DFT results

r2SCAN+U shifted to the HSE06 gap gives W₂TiAlO₈ (P-1, No. 2) a refractive index (589 nm, 31° from c) of 2.25, a refractive index at 589 nm for light polarized at 42° to b of 2.43 and a refractive index at 589 nm for light polarized at 50° to b of 2.54.

r2SCAN+rVV10 shifted to the HSE06 gap predicts that Mo3Se2S4 (P3m1) has an ordinary refractive index at 589 nm of 4.87 and a refractive index nc at 589 nm of 3.20.